Computed values

Within r2SCAN on r2SCAN+rVV10 geometries, a surface Ga atom (bonded to 3 O, and to C of the adsorbate; 1.5 Å below the adsorbate-free surface's top heavy atom) beside reacted GaMe3 (split into C2H6Ga (on O) and CH3 (on Ga)) on clean a-InGaZnO₄ slab (coverage = 0.86/nm2) (remark: one small patch, and a learned potential made the glass; other products may be lower) is found to have a Bader charge on Ga in the ground state of 1.68 e and a q_Bader(Ga) with the core hole (hole charge included) of 2.03 e.
Interstitial H in wurtzite GaN [P63mc] (charge -1, atom: Ga with 1 H at 1.82 Å and 4 N at 1.97 to 2.03 Å, 1.8 Å from the defect) was studied in r2SCAN, where its ground-state Bader charge of Ga equals 1.63 e and its shift in the QTAIM atomic charge of Ga from its value in the defect-free crystal equals 0.02 e.
The fluorine–vacancy complex (FO–VO) in monoclinic Ga₂O₃ (O site (3 × Ga, 1.84–1.94 Å), q = +1) was studied in r2SCAN, where its Bader effective charge of an individual Ga atom at a distance of 1.0 Å from the defect center equals 1.22 e, its Bader effective charge of an individual Ga atom at a distance of 2.2 Å from the defect center equals 1.45 e, its Bader effective charge of an individual O atom at a distance of 2.4 Å from the defect center equals -1.28 e, its Bader effective charge of an individual O atom at a distance of 2.5 Å from the defect center equals -1.30 e, its Bader effective charge of an individual Ga atom at a distance of 2.5 Å from the defect center equals 2.00 e and its Bader effective charge of an individual O atom at a distance of 3.0 Å from the defect center equals -1.29 e.
Li on Ga's site in zinc-blende GaAs [F-43m] (charge -2, atom: Ga with 4 As at 2.40 to 2.48 Å, 4.0 Å from the defect) was studied in r2SCAN, where its ground-state Bader charge of Ga equals 0.66 e and its shift in the QTAIM atomic charge of Ga from its value in the defect-free crystal equals -0.01 e.